CrAg5 [Cmmm] by PBEsol (remark: doubtful: it relaxed to a cell whose proportions differ from the given one's by over 8%) => formation energy per atom 0.21 eV per atom
Ti2Ge [I4/mcm], on the lattice of Hf2Ge by PBEsol+DMFT => largest persistent d-electron local moment in the paramagnet 0.148 Bohr magnetons, largest instantaneous d-shell magnetic moment 1.676 Bohr magnetons, QP mass enhancement 1.252
CeFeGe3 [I4mm], -2% uniaxial strain along [001] by EV93 (remark: doubtful: the average over energy may be far from the value at the Fermi level itself, and can even change the other way) => density of states N(E) averaged over approximately EF ± 0.2 eV 1.046 states/eV per atom
SnSi2 [I-4m2] by B3LYP => calculated Eg (direct) 1.514 eV
Au2VNb [P4/mmm] by PBEsol => density of states N(E) averaged over approximately EF ± 0.4 eV 1.015 states/eV per atom, maximum phonon frequency at Γ (simulation cell) 216.2 1/cm, energy relative to the composition-weighted average of NbAu and VAu in their P4/mmm forms 10.96 meV/atom
Al6P5As [P3m1], pressure: 1.5 GPa by PET-OMAD-S+D3(BJ) (machine-learned potential) => average κL at 300 K 38.19 W/(m·K), κL perpendicular to c at 300 K 44.12 W/(m·K), c-axis component of the lattice thermal conductivity tensor at 300 K 26.34 W/(m·K), direction-averaged lattice contribution to the thermal conductivity at 300 K with every element isotopically pure 38.19 W/(m·K)
ordered BeSn0.5Ge0.5BiAs [C2] by r2SCAN => density of states N(E) averaged over approximately EF ± 0.2 eV 0.021 states/eV per atom
B3N2P [Imm2], -1% biaxial strain parallel to (100) by GFN1-xTB (tight binding) => strain energy 3.525 meV/atom, average in-plane stress (σxx + σyy)/2 (tensile > 0) -7.374 GPa
Ta2CaK2O7 [I4/mmm] by LDA (remark: doubtful: it includes the strain energy of another functional's geometry) => formation energy per atom -3.08 eV per atom
FeCo2Sn4 [I4/mmm] by r2SCAN (remark: doubtful) => isotropic shear modulus μ (Hill approximation) 20.56 GPa, E_VRH 57.56 GPa, C11 159.1 GPa, C12 59.01 GPa, C13 65.54 GPa, C33 163.9 GPa
RbTlPdF3Br [Pm], +1% biaxial strain in the (001) plane by PBEsol => lowest optical-branch frequency at the BZ center (negative for an imaginary mode) 18.04 1/cm, one-third of the trace of the high-frequency dielectric tensor 3.371, static refractive index n(0) averaged over directions 1.836
In3AlAs2Sb2 [Cmm2], +1% uniaxial strain along [010] by SevenNet-l3i5 (machine-learned potential) => volume per atom 31.3 A^3/atom
Cd2PbSrO2S2 [P3m1] by HSE06 => calculated Eg (direct) 2.915 eV
ordered TiSi0.5Ge1.5 [P3m1] by HSE06 => calculated band-gap energy 0.70 eV
ZnTi2N MAX phase, +2% biaxial strain parallel to (0001) by PET-MAD-S 1.6 (machine-learned potential) => volume per atom 13.2 A^3/atom
Zn4LiAu2 [R-3m] by PET-MAD-S 1.6 (machine-learned potential) => volume per atom 16.1 A^3/atom
ordered Sc0.25Ga0.25Al0.5N [Pm], -0.5% biaxial strain parallel to (100) by r2SCAN => volume per atom 11.5 A^3/atom
ordered Ga0.4Al0.6P0.8As0.2 [Imm2], (010) in-plane biaxial strain of +2.4%, no out-of-plane cell relaxation by PBEsol => lowest optical-branch frequency at the BZ center (negative for an imaginary mode) 75.16 1/cm, one-third of the trace of the high-frequency dielectric tensor 9.717, static refractive index n(0) averaged over directions 3.117
Mn2CoFe3 [P4/mmm] by MEAM (force field) => volume per atom 11.9 A^3/atom
In2Zn6N [Fm-3m] by LDA (remark: doubtful: the k-mesh, or the interpolation on it, may be too coarse) => density of states N(E) averaged over approximately EF ± 0.2 eV 0.231 states/eV per atom
Ca2AlNbO6 [I4/m], on the lattice of Sr2AlNbO6 by PBEsol => mean NN distance 2.049 angstrom, mean bond length between the Ca site and its 12 nearest neighbours 2.755 angstrom
CdAu2SiS3Te [Cm] by r2SCAN+SOC => formation energy per atom -0.32 eV per atom
SnMoO4 [P2_13], (001) in-plane biaxial strain of +3%, no out-of-plane cell relaxation by mTASK => calculated Eg (direct) 3.841 eV
ordered Hg0.25Mg0.75Te [P-43m] by MACE-MPA-0 (machine-learned potential) => volume per atom 35.3 A^3/atom
CoCaAgH6 [F-43m] by M11-L (remark: doubtful) => mh* (harmonic average over directions) 1.278 m_0
BeMg3Te4 [Cm] by r2SCAN => volume per atom 30.8 A^3/atom
ZrSi2C3 [Imm2], uniaxial strain ∥ [010]: +1.5% by PBEsol => strain energy 1.525 meV/atom, axial stress under uniaxial loading (tensile positive) 2.656 GPa
ordered Zr0.5Hf0.5N [R-3m] by r2SCAN+SOC => formation energy per atom -1.92 eV per atom
Ta2Ba2O7 [Imma] by r2SCAN => formation energy per atom -3.25 eV per atom
TaNbN2 [Pmc21] by r2SCAN => lattice parameter a 3.200 angstrom, b-axis length 5.700 angstrom, unit-cell parameter c 5.649 angstrom, density 9.731 g cm⁻³, mean NN distance 2.047 angstrom
TaCrSrBaO6 [F-43m] by HSE06 (remark: not the ground state) => volume per atom 12.6 A^3/atom
LaMo2Si2C [P4/mmm] by r2SCAN => volume per atom 16.4 A^3/atom